Computed values

When a pair of neutral Zr and Sn atoms in vacuum (spin-polarized (unrestricted), lowest state found) is calculated with scalar-relativistic r2SCAN, the spin-squared expectation value ⟨S²⟩ at 2.2 Å is 2.04 and the spin-squared expectation value ⟨S²⟩ at 2.4 Å is 6.09. We ran scalar-relativistic r2SCAN on a pair of neutral Ni and Ag atoms in vacuum (spin-polarized (unrestricted), lowest state found) and found that its spin-squared expectation value ⟨S²⟩ at 0.7 Å is 0.77, its spin-squared expectation value ⟨S²⟩ at 0.8 Å is 0.77, its spin-squared expectation value ⟨S²⟩ at 0.9 Å is 0.80, its spin-squared expectation value ⟨S²⟩ at 1 Å is 0.86, its spin-squared expectation value ⟨S²⟩ at 1.1 Å is 0.77 and its spin-squared expectation value ⟨S²⟩ at 1.2 Å is 0.76. When an isolated pair of neutral K and La atoms (lowest electronic state found, spin-unrestricted) is calculated with scalar-relativistic r2SCAN, the spin-squared expectation value ⟨S²⟩ at 0.6 Å is 2.01, the spin-squared expectation value ⟨S²⟩ at 0.7 Å is 2.00, the spin-squared expectation value ⟨S²⟩ at 0.8 Å is 2.01, the spin-squared expectation value ⟨S²⟩ at 0.9 Å is 2.01, the spin-squared expectation value ⟨S²⟩ at 1 Å is 2.01 and the spin-squared expectation value ⟨S²⟩ at 1.1 Å is 6.03. When a pair of neutral In and Hf atoms in vacuum (spin-polarized (unrestricted), lowest state found) is calculated with scalar-relativistic r2SCAN, the spin-squared expectation value ⟨S²⟩ at 2.6 Å is 4.02. We ran scalar-relativistic r2SCAN on an isolated pair of neutral In and Ir atoms (lowest electronic state found, spin-unrestricted) and found that its spin-squared expectation value ⟨S²⟩ at 0.4 Å is 2.01, its spin-squared expectation value ⟨S²⟩ at 0.45 Å is 1.12, its spin-squared expectation value ⟨S²⟩ at 0.5 Å is 3.01, its spin-squared expectation value ⟨S²⟩ at 0.6 Å is 0.00, its spin-squared expectation value ⟨S²⟩ at 0.7 Å is 0.00 and its spin-squared expectation value ⟨S²⟩ at 0.8 Å is 0.00. When a pair of neutral Zn and Lu atoms in vacuum (spin-polarized (unrestricted), lowest state found) is calculated with scalar-relativistic r2SCAN, the spin-squared expectation value ⟨S²⟩ at 0.35 Å is 3.76, the spin-squared expectation value ⟨S²⟩ at 0.4 Å is 3.84, the spin-squared expectation value ⟨S²⟩ at 0.45 Å is 3.77, the spin-squared expectation value ⟨S²⟩ at 0.5 Å is 3.76, the spin-squared expectation value ⟨S²⟩ at 0.6 Å is 8.75 and the spin-squared expectation value ⟨S²⟩ at 0.7 Å is 8.75. We ran scalar-relativistic r2SCAN on a pair of neutral P and Rb atoms in vacuum (spin-polarized (unrestricted), lowest state found) and found that its spin-squared expectation value ⟨S²⟩ at 0.5 Å is 6.00, its spin-squared expectation value ⟨S²⟩ at 0.6 Å is 6.01, its spin-squared expectation value ⟨S²⟩ at 0.7 Å is 6.01, its spin-squared expectation value ⟨S²⟩ at 0.8 Å is 6.02, its spin-squared expectation value ⟨S²⟩ at 0.9 Å is 0.00 and its spin-squared expectation value ⟨S²⟩ at 1 Å is 0.00. When a pair of neutral Al and Zn atoms in vacuum (spin-polarized (unrestricted), lowest state found) is calculated with scalar-relativistic r2SCAN, the spin-squared expectation value ⟨S²⟩ at 0.5 Å is 0.76, the spin-squared expectation value ⟨S²⟩ at 0.6 Å is 0.76, the spin-squared expectation value ⟨S²⟩ at 0.7 Å is 1.52, the spin-squared expectation value ⟨S²⟩ at 0.8 Å is 3.75, the spin-squared expectation value ⟨S²⟩ at 0.9 Å is 3.75 and the spin-squared expectation value ⟨S²⟩ at 1 Å is 3.75. When a pair of neutral Li and Tc atoms in vacuum (spin-polarized (unrestricted), lowest state found) is calculated with scalar-relativistic r2SCAN, the spin-squared expectation value ⟨S²⟩ at 0.35 Å is 2.00, the spin-squared expectation value ⟨S²⟩ at 0.4 Å is 2.00, the spin-squared expectation value ⟨S²⟩ at 0.45 Å is 2.01, the spin-squared expectation value ⟨S²⟩ at 0.5 Å is 2.02, the spin-squared expectation value ⟨S²⟩ at 0.6 Å is 2.02 and the spin-squared expectation value ⟨S²⟩ at 0.7 Å is 2.02. We ran scalar-relativistic r2SCAN on a pair of neutral H and Cl atoms in vacuum (spin-polarized (unrestricted), lowest state found) and found that its spin-squared expectation value ⟨S²⟩ at 0.05 Å is 0.00, its spin-squared expectation value ⟨S²⟩ at 0.07 Å is 0.00, its spin-squared expectation value ⟨S²⟩ at 0.1 Å is 0.00, its spin-squared expectation value ⟨S²⟩ at 0.125 Å is 0.00, its spin-squared expectation value ⟨S²⟩ at 0.15 Å is 0.00 and its spin-squared expectation value ⟨S²⟩ at 0.2 Å is 0.00. We ran scalar-relativistic r2SCAN on a pair of neutral Li and O atoms in vacuum (spin-polarized (unrestricted), lowest state found) and found that its spin-squared expectation value ⟨S²⟩ at 0.25 Å is 0.75, its spin-squared expectation value ⟨S²⟩ at 0.3 Å is 0.75, its spin-squared expectation value ⟨S²⟩ at 0.35 Å is 0.75, its spin-squared expectation value ⟨S²⟩ at 0.4 Å is 0.75, its spin-squared expectation value ⟨S²⟩ at 0.45 Å is 0.75 and its spin-squared expectation value ⟨S²⟩ at 0.5 Å is 0.75. We ran scalar-relativistic r2SCAN on a pair of neutral N and Cr atoms in vacuum (spin-polarized (unrestricted), lowest state found) and found that its spin-squared expectation value ⟨S²⟩ at 0.1 Å is 0.75, its spin-squared expectation value ⟨S²⟩ at 0.125 Å is 0.75, its spin-squared expectation value ⟨S²⟩ at 0.15 Å is 0.75, its spin-squared expectation value ⟨S²⟩ at 0.2 Å is 0.75, its spin-squared expectation value ⟨S²⟩ at 0.25 Å is 0.75 and its spin-squared expectation value ⟨S²⟩ at 0.3 Å is 0.75. We ran scalar-relativistic r2SCAN on an isolated pair of neutral Pd and Sb atoms (lowest electronic state found, spin-unrestricted) and found that its spin-squared expectation value ⟨S²⟩ at 0.8 Å is 0.75, its spin-squared expectation value ⟨S²⟩ at 0.9 Å is 0.76, its spin-squared expectation value ⟨S²⟩ at 1 Å is 0.76, its spin-squared expectation value ⟨S²⟩ at 1.1 Å is 0.76, its spin-squared expectation value ⟨S²⟩ at 1.2 Å is 3.76 and its spin-squared expectation value ⟨S²⟩ at 1.3 Å is 3.76. When a pair of neutral Rh and Pb atoms in vacuum (spin-polarized (unrestricted), lowest state found) is calculated with scalar-relativistic r2SCAN, the spin-squared expectation value ⟨S²⟩ at 0.4 Å is 0.76, the spin-squared expectation value ⟨S²⟩ at 0.45 Å is 0.75, the spin-squared expectation value ⟨S²⟩ at 0.5 Å is 1.75, the spin-squared expectation value ⟨S²⟩ at 0.6 Å is 0.75, the spin-squared expectation value ⟨S²⟩ at 0.7 Å is 0.76 and the spin-squared expectation value ⟨S²⟩ at 0.8 Å is 0.76. We ran scalar-relativistic r2SCAN on a pair of neutral Zn and Ta atoms in vacuum (spin-polarized (unrestricted), lowest state found) and found that its spin-squared expectation value ⟨S²⟩ at 0.8 Å is 3.77, its spin-squared expectation value ⟨S²⟩ at 0.9 Å is 8.76, its spin-squared expectation value ⟨S²⟩ at 1 Å is 8.76, its spin-squared expectation value ⟨S²⟩ at 1.1 Å is 8.76, its spin-squared expectation value ⟨S²⟩ at 1.2 Å is 8.76 and its spin-squared expectation value ⟨S²⟩ at 1.3 Å is 8.76. When an isolated pair of neutral H and W atoms (lowest electronic state found, spin-unrestricted) is calculated with scalar-relativistic r2SCAN, the spin-squared expectation value ⟨S²⟩ at 0.3 Å is 8.78, the spin-squared expectation value ⟨S²⟩ at 0.35 Å is 8.77, the spin-squared expectation value ⟨S²⟩ at 0.4 Å is 8.76, the spin-squared expectation value ⟨S²⟩ at 0.45 Å is 8.76, the spin-squared expectation value ⟨S²⟩ at 0.5 Å is 8.76 and the spin-squared expectation value ⟨S²⟩ at 0.6 Å is 8.76. We ran scalar-relativistic r2SCAN on a pair of neutral Na and Br atoms in vacuum (spin-polarized (unrestricted), lowest state found) and found that its spin-squared expectation value ⟨S²⟩ at 1.1 Å is 0.00, its spin-squared expectation value ⟨S²⟩ at 1.2 Å is 0.00, its spin-squared expectation value ⟨S²⟩ at 1.3 Å is 0.00, its spin-squared expectation value ⟨S²⟩ at 1.4 Å is 0.00, its spin-squared expectation value ⟨S²⟩ at 1.5 Å is 0.00 and its spin-squared expectation value ⟨S²⟩ at 1.6 Å is 0.00. When an isolated pair of neutral Se and Zr atoms (lowest electronic state found, spin-unrestricted) is calculated with scalar-relativistic r2SCAN, the spin-squared expectation value ⟨S²⟩ at 0.3 Å is 2.00, the spin-squared expectation value ⟨S²⟩ at 0.35 Å is 2.00, the spin-squared expectation value ⟨S²⟩ at 0.4 Å is 2.00, the spin-squared expectation value ⟨S²⟩ at 0.45 Å is 2.00, the spin-squared expectation value ⟨S²⟩ at 0.5 Å is 0.00 and the spin-squared expectation value ⟨S²⟩ at 0.6 Å is 0.00. We ran scalar-relativistic r2SCAN on a pair of neutral Zr and Re atoms in vacuum (spin-polarized (unrestricted), lowest state found) and found that its spin-squared expectation value ⟨S²⟩ at 1.4 Å is 0.75, its spin-squared expectation value ⟨S²⟩ at 1.5 Å is 0.75, its spin-squared expectation value ⟨S²⟩ at 1.6 Å is 0.76, its spin-squared expectation value ⟨S²⟩ at 1.8 Å is 0.76 and its spin-squared expectation value ⟨S²⟩ at 2 Å is 0.93. We ran scalar-relativistic r2SCAN on a pair of neutral Sr and Pd atoms in vacuum (spin-polarized (unrestricted), lowest state found) and found that its spin-squared expectation value ⟨S²⟩ at 0.7 Å is 2.01, its spin-squared expectation value ⟨S²⟩ at 0.8 Å is 0.00, its spin-squared expectation value ⟨S²⟩ at 0.9 Å is 0.00, its spin-squared expectation value ⟨S²⟩ at 1 Å is 0.00, its spin-squared expectation value ⟨S²⟩ at 1.1 Å is 0.00 and its spin-squared expectation value ⟨S²⟩ at 1.2 Å is 0.00. When a pair of neutral Cr and Co atoms in vacuum (spin-polarized (unrestricted), lowest state found) is calculated with scalar-relativistic r2SCAN, the spin-squared expectation value ⟨S²⟩ at 1.8 Å is 5.08 and the spin-squared expectation value ⟨S²⟩ at 2 Å is 5.55. When a pair of neutral Ar and Rh atoms in vacuum (spin-polarized (unrestricted), lowest state found) is calculated with scalar-relativistic r2SCAN, the spin-squared expectation value ⟨S²⟩ at 2 Å is 0.77, the spin-squared expectation value ⟨S²⟩ at 2.2 Å is 0.88, the spin-squared expectation value ⟨S²⟩ at 2.4 Å is 1.16, the spin-squared expectation value ⟨S²⟩ at 2.6 Å is 3.75, the spin-squared expectation value ⟨S²⟩ at 2.8 Å is 3.75 and the spin-squared expectation value ⟨S²⟩ at 3 Å is 3.75. We ran scalar-relativistic r2SCAN on a pair of neutral P and La atoms in vacuum (spin-polarized (unrestricted), lowest state found) and found that its spin-squared expectation value ⟨S²⟩ at 0.25 Å is 6.00, its spin-squared expectation value ⟨S²⟩ at 0.3 Å is 1.00, its spin-squared expectation value ⟨S²⟩ at 0.35 Å is 0.00, its spin-squared expectation value ⟨S²⟩ at 0.4 Å is 0.00, its spin-squared expectation value ⟨S²⟩ at 0.45 Å is 0.00 and its spin-squared expectation value ⟨S²⟩ at 0.5 Å is 2.01. When a pair of neutral Na and Sn atoms in vacuum (spin-polarized (unrestricted), lowest state found) is calculated with scalar-relativistic r2SCAN, the spin-squared expectation value ⟨S²⟩ at 0.6 Å is 0.76, the spin-squared expectation value ⟨S²⟩ at 0.7 Å is 0.76, the spin-squared expectation value ⟨S²⟩ at 0.8 Å is 0.75, the spin-squared expectation value ⟨S²⟩ at 0.9 Å is 0.76, the spin-squared expectation value ⟨S²⟩ at 1 Å is 0.76 and the spin-squared expectation value ⟨S²⟩ at 1.1 Å is 3.75. When a pair of neutral He and Cd atoms in vacuum (spin-polarized (unrestricted), lowest state found) is calculated with scalar-relativistic r2SCAN, the spin-squared expectation value ⟨S²⟩ at 0.3 Å is 2.00, the spin-squared expectation value ⟨S²⟩ at 0.35 Å is 0.00, the spin-squared expectation value ⟨S²⟩ at 0.4 Å is 0.00, the spin-squared expectation value ⟨S²⟩ at 0.45 Å is 0.00, the spin-squared expectation value ⟨S²⟩ at 0.5 Å is 0.00 and the spin-squared expectation value ⟨S²⟩ at 0.6 Å is 0.00. We ran scalar-relativistic r2SCAN on a pair of neutral Sc and Ni atoms in vacuum (spin-polarized (unrestricted), lowest state found) and found that its spin-squared expectation value ⟨S²⟩ at 0.2 Å is 8.77, its spin-squared expectation value ⟨S²⟩ at 0.25 Å is 0.75, its spin-squared expectation value ⟨S²⟩ at 0.3 Å is 0.76, its spin-squared expectation value ⟨S²⟩ at 0.35 Å is 0.76, its spin-squared expectation value ⟨S²⟩ at 0.4 Å is 0.75 and its spin-squared expectation value ⟨S²⟩ at 0.45 Å is 0.77. When a pair of neutral B and Fe atoms in vacuum (spin-polarized (unrestricted), lowest state found) is calculated with scalar-relativistic r2SCAN, the spin-squared expectation value ⟨S²⟩ at 1.4 Å is 3.88 and the spin-squared expectation value ⟨S²⟩ at 1.5 Å is 3.96. We ran scalar-relativistic r2SCAN on an isolated pair of neutral Mg and Zr atoms (lowest electronic state found, spin-unrestricted) and found that its spin-squared expectation value ⟨S²⟩ at 0.2 Å is 2.00, its spin-squared expectation value ⟨S²⟩ at 0.25 Å is 2.00, its spin-squared expectation value ⟨S²⟩ at 0.3 Å is 2.00, its spin-squared expectation value ⟨S²⟩ at 0.35 Å is 2.00, its spin-squared expectation value ⟨S²⟩ at 0.4 Å is 2.01 and its spin-squared expectation value ⟨S²⟩ at 0.45 Å is 2.01. We ran scalar-relativistic r2SCAN on a pair of neutral He and N atoms in vacuum (spin-polarized (unrestricted), lowest state found) and found that its spin-squared expectation value ⟨S²⟩ at 2 Å is 3.75, its spin-squared expectation value ⟨S²⟩ at 2.2 Å is 3.75, its spin-squared expectation value ⟨S²⟩ at 2.4 Å is 3.75 and its spin-squared expectation value ⟨S²⟩ at 2.6 Å is 3.75. We ran scalar-relativistic r2SCAN on a pair of neutral Ar and Lu atoms in vacuum (spin-polarized (unrestricted), lowest state found) and found that its spin-squared expectation value ⟨S²⟩ at 1.3 Å is 0.76, its spin-squared expectation value ⟨S²⟩ at 1.4 Å is 0.76, its spin-squared expectation value ⟨S²⟩ at 1.5 Å is 0.76, its spin-squared expectation value ⟨S²⟩ at 1.6 Å is 0.77, its spin-squared expectation value ⟨S²⟩ at 1.8 Å is 0.79 and its spin-squared expectation value ⟨S²⟩ at 2 Å is 0.81. We ran scalar-relativistic r2SCAN on a pair of neutral Be and Ar atoms in vacuum (spin-polarized (unrestricted), lowest state found) and found that its spin-squared expectation value ⟨S²⟩ at 0.7 Å is 2.01, its spin-squared expectation value ⟨S²⟩ at 0.8 Å is 0.00, its spin-squared expectation value ⟨S²⟩ at 0.9 Å is 0.00, its spin-squared expectation value ⟨S²⟩ at 1 Å is 0.00, its spin-squared expectation value ⟨S²⟩ at 1.1 Å is 0.00 and its spin-squared expectation value ⟨S²⟩ at 1.2 Å is 0.00. When a pair of neutral P and Zn atoms in vacuum (spin-polarized (unrestricted), lowest state found) is calculated with scalar-relativistic r2SCAN, the spin-squared expectation value ⟨S²⟩ at 0.2 Å is 0.75, the spin-squared expectation value ⟨S²⟩ at 0.25 Å is 0.75, the spin-squared expectation value ⟨S²⟩ at 0.3 Å is 0.94, the spin-squared expectation value ⟨S²⟩ at 0.35 Å is 0.76, the spin-squared expectation value ⟨S²⟩ at 0.4 Å is 0.75 and the spin-squared expectation value ⟨S²⟩ at 0.45 Å is 0.75.